Within transition-state theory on r²SCAN+rVV10 (no better than guessing on published processes), the initial uptake of bis(ethylcyclopentadienyl)ruthenium after the inhibitor methoxytrimethylsilane (100 Pa; a full layer wherever it stays) on bare Ru(0001) versus methylated amorphous SiO₂ (a model of SiOCH), with 2.8 Si-CH₃ and 1.4 OH per nm² (under 10 Pa of precursor) (remark: this method missed its lab check on sticking probabilities; first steps on ideal surfaces, not a film's selectivity; one patch of a glass that a learned potential made; the limits are for a further step that takes 1 s or no time; the slab may have a lower form; this approach missed its lab check on selectivity; uptake on Ru(0001) is rough; uptake on SiOCH may be too high) is found to have a minimum log10 ratio of the uptake rate on Ru(0001) to that on SiOCH at 150 °C of 8.4 and an orders of magnitude by which uptake on Ru(0001) is faster than on SiOCH at 150 °C, upper limit of 12.4.